Computed values

Crystal & Space group & Case & Functional & Remark & Substitution energy [eV] \\
\hline
BaSr2AlO4F & I4/mcm & Ca substituting for Sr, 1 in 8 & MACE-MPA-0 (machine-learned potential) & - & -0.02 \\
NbCo3Al2 intermetallic & P4/mmm & Ga-for-Al substitution, site fraction 1/8 & PET-OMAD-S (machine-learned potential) & - & 0.49 \\
barium palladium silicide (BaPdSi3) & I4mm & Bi-for-Si substitution (5-fold site), site fraction 1/15 & hybrid DFT (HSE06) & - & 0.21 \\
delta-SnAu & - & W-for-Au substitution, site fraction 1/16 & DFT (r2SCAN) & - & 2.46 \\
rubidium tin bromide (RbSn2Br5) & Fmmm & Na-for-Rb substitution, site fraction 1/4 & hybrid DFT (HSE06) & - & 0.96 \\
zirconium iron silicide (Zr3Fe2Si3) & Cmcm & Ge-for-Si substitution (next to 2 Fe and 7 Zr), site fraction 1/18 & vdW-DF2 & doubtful: it includes the strain energy of another functional's geometry & 0.25 \\
tin germanide (Sn5Ge7) & P3 & Bi-for-Sn substitution (next to 1 Ge and 3 Sn), site fraction 1/15 & DFT (r2SCAN) & - & 0.64 \\
Ti3Sn intermetallic & Pm-3m & Ba-for-Ti substitution, site fraction 1/24 & DFT (r2SCAN) & - & 3.14 \\